Within r2SCAN+rVV10, the (0 1 1) surface of Sr2BeSb2 in Pnma is found to have an ionisation energy of 3.4 eV.